Simulation summary

With transition-state theory on rev-vdW-DF2//r2SCAN+rVV10 (no better than guessing on published processes), we obtain for the initial uptake of (2,4-dimethylpentadienyl)(ethylcyclopentadienyl)ruthenium after the inhibitor (dimethylamino)trimethylsilane (100 Pa; a full layer wherever it stays) on bare TiN(100) versus amorphous SiO2 with 4.1 OH per nm² (precursor at 10 Pa) (remark: this method missed its lab check on sticking probabilities; first steps on ideal surfaces, not a film's selectivity; one patch of a glass that a learned potential made; the limits are for a further step that takes 1 s or no time; the slab has a lower form; this approach missed its lab check on selectivity; uptake on SiO2 is rough; uptake on TiN(100) may be too high) a lower limit of log10 of the uptake rate on TiN(100) over that on SiO2 (150 °C) of 23.1, a lower limit of log10 of the uptake rate on TiN(100) over that on SiO2 (250 °C) of 17.3, a upper limit of log10 of the uptake rate on TiN(100) over that on SiO2 (150 °C) of 26.4 and a upper limit of log10 of the uptake rate on TiN(100) over that on SiO2 (250 °C) of 21.4.